Computed values

Q: What does SevenNet-0 (machine-learned potential) give for monoclinic HfZr3N4 in C2/m, No. 12?
A: The arithmetic mean of the Voigt and Reuss shear moduli is 98.35 GPa, the polycrystalline Young's modulus (Hill) is 262.5 GPa and the νH is 0.335.

Task: estimate the r2SCAN+D3(BJ) result for AuTe2Cl in P1.
Answer: arithmetic mean of the Voigt and Reuss shear moduli 13.82 GPa, polycrystalline Young's modulus (Hill) 36.95 GPa and νH 0.336

Q: What does PET-MAD-S 1.6 (machine-learned potential) give for Ca2Ir3Rh in R-3m?
A: The arithmetic mean of the Voigt and Reuss shear moduli is 63.18 GPa, the polycrystalline Young's modulus (Hill) is 167.1 GPa, the elastic modulus C11 is 253.9 GPa, the elastic modulus C12 is 138.8 GPa, the elastic modulus C13 is 91.96 GPa and the elastic modulus C33 is 262.3 GPa.

Task: estimate the PBEsol result for Pt4Ag2SeS5 in Cm.
Answer: arithmetic mean of the Voigt and Reuss shear moduli 24.58 GPa, polycrystalline Young's modulus (Hill) 66.43 GPa, maximum zone-centre phonon frequency ω_max of the modelled cell 360.2 cm⁻¹, mixing enthalpy with respect to P-3m1 Pt2AgSe3 and P-3m1 Pt2AgS3 3.101 meV per atom, νH 0.351 and aggregate compressional wave velocity VP 3.389 km s⁻¹